{"formula": "N-terminated rock-salt TaN(111) / MnP-type NiSi(010) junction", "case": "sequence from the lowest layer up, 10:3 near-coincidence of surface cells, strains within 1.7%, 7° rotation between one crystal's close-packed rows and the next's", "xc": "PBEsol with spin–orbit coupling + Landauer transport", "remark": "the same calculation in r2SCAN missed its lab check on sharp joins of pure metals; an idealized interface; a form of nearly equal energy has another resistance; a layer is distorted or partly rebuilt", "specific resistance [fΩ m²]": 4.28, "mean electron reflection probability (incident from the upper NiSi) [%]": 67.2, "Landauer conductance per area [×10¹⁵ S/m²]": 0.1819}
{"formula": "the Σ59 (553)[1-10] symmetric tilt grain boundary in rock-salt TiN", "xc": "PBEsol + Landauer transport", "remark": "the same calculation in r2SCAN missed its lab check on pure metals' clean boundaries", "specific resistance [fΩ m²]": 1.14, "mean electron reflection probability [%]": 59.7, "Landauer conductance per area [×10¹⁵ S/m²]": 0.5254}
{"formula": "Σ3 (110) twist grain boundary in fcc Au", "xc": "PBEsol with spin–orbit coupling + Landauer transport", "remark": "the same calculation in r2SCAN missed its lab check", "specific resistance [fΩ m²]": 0.349, "mean electron reflection probability [%]": 23.8, "Landauer conductance per area [×10¹⁵ S/m²]": 0.6838}
{"formula": "N-terminated rock-salt TaN(111) / Al-terminated θ-CuAl2(110) junction", "case": "sequence from the lowest layer up, 7:3 near-coincidence of surface cells, strains within 1.6%, 17° rotation between one crystal's close-packed rows and the next's", "xc": "r²SCAN + Landauer transport", "remark": "this method missed its lab check on sharp joins of pure metals; an idealized interface; a layer is distorted or partly rebuilt", "specific resistance [fΩ m²]": 6.30, "Landauer conductance per area [×10¹⁵ S/m²]": 0.1396}